Q: What does HSE06 (relaxed in HSE06) give for substitutional N at the O site in amorphous InGaZnO4 quenched at 270 K/ps (where the host O had one 1.82 Å bond to Ga and two bonds to In of 2.13 and 2.18 Å) (remark: a learned potential made the glass; not checked against measurements, and a related check on crystals missed; one site in one model)?
A: The transition level below conduction band (+1/0) is 1.00 eV, the transition level below conduction band (0/-1) is 0.48 eV, the transition level above valence band (+1/-1) is 1.66 eV, the transition level above valence band (+1/0) is 1.40 eV and the transition level above valence band (0/-1) is 1.93 eV.

Q: What does r2SCAN+rVV10 give for free-standing h-BN monolayer with an Cu adatom (remark: the conduction band edge is a weakly bound state; such values missed their lab check)?
A: The transition level below conduction band (+1/0) is 4.50 eV and the transition level below conduction band (0/-1) is 1.12 eV.

Q: What does HISS give for O at an interstitial site in amorphous In-Ga oxide (In:Ga = 1:5 at. ratio) (site whose q = 0 relaxed structure is a peroxide, cation distances 1.95 Å (Ga) and 1.98 Å (Ga) for one O, 1.92 Å (Ga) and 2.58 Å (In) for the other) (remark: a learned potential made the glass; not checked against measurements, and a related check on crystals missed; a single hole may be bound too weakly; one site in one model)?
A: The transition level below conduction band (0/-1) is 1.81 eV, the transition level below conduction band (-1/-2) is 2.20 eV, the transition level above valence band (0/-1) is 2.32 eV and the transition level above valence band (-1/-2) is 1.93 eV.

Q: What does HISS give for N on O's site in amorphous In-Zn oxide (In:Zn = 1:3) (at an O site originally bonded to Zn at 1.99 Å, Zn at 2.02 Å, In at 2.13 Å, In at 2.30 Å) (remark: a learned potential made the glass; not checked against measurements, and a related check on crystals missed; a single hole may be bound too weakly; one site in one model)?
A: The transition level below conduction band (+1/0) is 1.62 eV, the transition level below conduction band (0/-1) is 1.50 eV, the transition level above valence band (+1/0) is 1.41 eV and the transition level above valence band (0/-1) is 1.53 eV.

Q: What does HSE06 give for a-InGaZnO (In:Ga:Zn = 1:4:1) with one O atom replaced by N (where the host O atom was bonded to Zn at 1.96 and 1.98 Å, to Ga at 2.02 Å and to In at 2.17 Å) (remark: a learned potential made the glass; not checked against measurements, and a related check on crystals missed; a single hole may be bound too weakly; one site in one model)?
A: The transition level below conduction band (0/-1) is 1.37 eV and the transition level above valence band (0/-1) is 1.63 eV.

Q: What does DD-PBE0 give for interstitial O2 in amorphous In-Zn-O (In:Zn = 2:1) (site beside a cavity, triplet O2 when q = 0, metal-bonded through only one O, O–In bond length 2.56 Å) (remark: a learned potential made the glass; not checked against measurements, and a related check on crystals missed; one site in one model)?
A: The transition level below conduction band (0/-2) is 0.61 eV, the transition level below conduction band (0/-1) is 0.46 eV and the transition level below conduction band (-1/-2) is 0.75 eV.

Task: estimate the HSE06 result for an O vacancy in amorphous In-Ga-Zn oxide (In:Ga:Zn = 2:1:2) (mean over 4 sites with 1 In + 1 Ga + 1 Zn around the O site) (remark: a learned potential made the glass; not checked against measurements; the RPA puts such levels lower in energy; leaves out sites that trap nothing; some of its traps are shallow in r2SCAN, and may ionise in a larger cell).
Answer: transition level below conduction band (+2/0, after any downhill hop at each charge) -0.35 eV and transition level below conduction band (+2/0, with both charges kept at one site) 0.11 eV

Q: What does r2SCAN give for a-InGaZnO (In:Ga:Zn = 1:3:2) with one O atom replaced by F (nearest neighbors of the original O atom: Ga (1.85 Å), In (2.06 Å), In (2.12 Å), Zn (2.47 Å)) (remark: a learned potential made the glass; not checked against measurements; one site in one model; the ion has left its site, so it's more like an interstitial near a neutral vacancy)?
A: The transition level below conduction band (+1/-1) is -0.67 eV.